[rev-vdW-DF2] solid Ni(C4H10O2PS2)2 (C4H10O2PS2 has SMILES CCOP(=S)([S-])OCC), molecular crystal, space group P21/c, 2 formula units per primitive cell: mean Ni-S bond length = 2.222 angstrom, closest intermolecular S···H contact = 2.94 angstrom, closest intermolecular C···H contact = 2.85 angstrom, closest intermolecular O···H contact = 2.65 angstrom, closest intermolecular Ni···C contact = 4.18 angstrom